the PbFCl-type ZrOS(100) surface (film 10.7 angstroms in thickness) was studied in r²SCAN+D3(BJ)-ATM, where its surface energy γ equals 1.16 J m⁻².